Compound	Space group	Method	Formation energy per atom [eV per atom]
Fe2Co	Cmcm	DFT-r2SCAN	-0.17
Ti4AlCO2	P6_3/mmc	DFT-r2SCAN	-1.76
ordered Sc2.5In0.5N2	R-3m	DFT-r2SCAN	-1.85
Pd2BiPo	P-6m2	r2SCAN+rVV10	-0.31
Ti3InO	Cmcm	r2SCAN+rVV10	-1.31
Ca3NiZr4(AsO4)8	Fmm2	B3LYP	-2.21
BaGa2I6	R3	HSE06+D3	-1.01
Ho4CdS2	Cmcm	DFT-r2SCAN	-1.43
Pd5Ga2	Pnma	DFT-r2SCAN	-0.57
LaMg3Sb3	P6_3/mmc	r2SCAN+rVV10	-0.77
YCu2Sb2	P4/nmm	DFT-r2SCAN	-0.35
Zr48CrSi15	P1	DFT (LDA)	-0.55